Calculated properties

Formula; Symmetry; System; Theory; Remark; Result
HZO; Pc; F atom occupying an O lattice site, at an O site coordinated by 1 Hf and 2 Zr (mean distance 2.11 Å), magnetic moment 1 μB in charge state 0 and 0 μB in charge state -1; HISS; "the host also self-traps holes; such values missed their lab check"; PL FWHM (0 K, hole capture, initial charge -1) 0.51 eV
monoclinic IGZO; P2/m; Li atom occupying a Zn lattice site adjacent to a N atom occupying an O lattice site, ordered-cation cell, O site, neighbours 2 Ga + 2 Zn, d_avg = 2.03 Å, M = 0 μB (q = 0), M = 1 μB (q = -1), metastable at q = 0; HISS; "one charge is never the lowest (negative U); a lower electronic state was found; such values missed their lab check"; photoluminescence linewidth at 0 K for recombination of a conduction-band electron with the defect in charge state 0 0.51 eV
alpha-alumina; -; Nb atom occupying an Al lattice site, N↑ − N↓ equivalent to 0 μB at q = +2 and 1 μB at q = +1; HSE06; such values missed their lab check; "photoluminescence linewidth at 0 K for recombination of a conduction-band electron with the defect in charge state +2 0.75 eV; PL FWHM (0 K, hole capture, initial charge +1) 0.74 eV"
silicon-I; -; substitutional N dopant adjacent to C at an interstitial site, N↑ − N↓ equivalent to 1 μB at q = 0 and 0 μB at q = -1; DD-r2SCAN; such values missed their lab check; PL FWHM (0 K, hole capture, initial charge -1) 0.17 eV